First-principles data

When orthorhombic ZrTiVN₄ (space group Cmc2₁) is calculated with r2SCAN meta-GGA, the average nearest-neighbor distance around V (CN = 6) is 2.027 Å. When monoclinic Ta₄Ti₃VFe₄ (space group P2/m) is calculated with r2SCAN meta-GGA (remark: doubtful), the average nearest-neighbor distance around V (CN = 6) is 2.501 Å and the average nearest-neighbor distance around Ti (CN = 6) is 2.529 Å. We ran r2SCAN meta-GGA on monoclinic V₃S₄ (trivanadium tetrasulfide) (space group C2/m) and found that its average nearest-neighbor distance around V (CN = 6) is 2.421 Å. When triclinic TiV₇O₁₆ (space group P1) is calculated with r2SCAN meta-GGA, the average nearest-neighbor distance around V (CN = 6) is 1.934 Å. We ran rVV10 on Nb3VSe8 (space group Imm2) and found that its average nearest-neighbor distance around V (CN = 6) is 2.569 Å. When HfVZrCrN4 (space group Pmm2) is calculated with r2SCAN meta-GGA, the average nearest-neighbor distance around V (CN = 6) is 2.190 Å. When Ta2VO6 (space group Cm) is calculated with r2SCAN meta-GGA, the average nearest-neighbor distance around V (CN = 6) is 2.087 Å.